Q: What does r2SCAN molecular dynamics give for a recoiling S atom in MoS2 (2H polytype, bonded to 3 Mo, 150-atom cell at 0 K, at r2SCAN+rVV10's lattice, kicked along [-1 0.24 0.76 0.03], 38° from pointing at a bonded neighbour, on a line that passes 0.9 Å from the S atom 3.0 Å ahead, one trajectory after a recoil of 18.8 eV)?
A: The distance of the struck atom from its site (at 39.61 fs) is 2.64 Å, the distance of the struck atom from its site (at 58.82 fs) is 3.42 Å, the distance of the struck atom from its site (at 91.04 fs) is 3.87 Å, the distance of the struck atom from its site (at 134.41 fs) is 3.69 Å, the distance of the struck atom from its site (at 200.41 fs) is 4.20 Å and the distance of the struck atom from its site (at 295.38 fs) is 5.25 Å.

Task: estimate the r2SCAN molecular dynamics result for a recoil event initiated on the nitrogen sublattice of BN (boron nitride) (hexagonal BN structure, bonded to 3 B, 192-atom cell at 0 K, at r2SCAN+rVV10's lattice, kicked about 3° off [0001], 88° from pointing at a bonded neighbour, on a line that passes 0.2 Å from the B atom 3.2 Å ahead, one trajectory after a recoil of 32.6 eV).
Answer: distance of the struck atom from its site (at 2.65 fs) 0.56 Å, distance of the struck atom from its site (at 3.72 fs) 0.78 Å, distance of the struck atom from its site (at 5.36 fs) 1.10 Å, distance of the struck atom from its site (at 7.66 fs) 1.51 Å, distance of the struck atom from its site (at 11.57 fs) 2.11 Å and distance of the struck atom from its site (at 17.4 fs) 2.38 Å

Task: estimate the r2SCAN molecular dynamics result for a recoil event initiated on the fluorine sublattice of AlF₃ (aluminum trifluoride) (α-AlF₃, 2 Al neighbours, 176-atom supercell at 0 K, PKA direction ≈3° from [0001], 54° from the closest bond direction, impact parameter 0.8 Å with the F atom 4.1 Å ahead, single trajectory at E_PKA = 15.7 eV).
Answer: distance of the struck atom from its site (at 2.67 fs) 0.34 Å, distance of the struck atom from its site (at 4.46 fs) 0.55 Å, distance of the struck atom from its site (at 6.27 fs) 0.76 Å, distance of the struck atom from its site (at 9.11 fs) 1.06 Å, distance of the struck atom from its site (at 13.31 fs) 1.44 Å and distance of the struck atom from its site (at 21.01 fs) 1.98 Å

Task: estimate the r2SCAN molecular dynamics result for a recoil event initiated on the phosphorus sublattice of GaP (gallium(III) phosphide) (F-43m, No. 216) (primary knock-on atom with 4 bonds to Ga, given 15.7 eV of kinetic energy along [1 0.08 0.09], 55° from head-on with a bonded neighbor, aimed 1.4 Å wide of the Ga atom 4.3 Å ahead, one 144-atom simulation at 0 K).
Answer: distance of the struck atom from its site (at 3.43 fs) 0.34 Å, distance of the struck atom from its site (at 5.78 fs) 0.56 Å, distance of the struck atom from its site (at 8.23 fs) 0.78 Å, distance of the struck atom from its site (at 12.21 fs) 1.11 Å, distance of the struck atom from its site (at 18.13 fs) 1.56 Å and distance of the struck atom from its site (at 26.27 fs) 2.11 Å